First-principles data

formula & symmetry & theory & modulus of rigidity (G) [GPa] & tensile modulus [GPa] \\
\hline
TlPbCo$_{2}$GeO$_{4}$(PO$_{4}$) & P2$_{1}$ & r²SCAN+U & 21 & 53 \\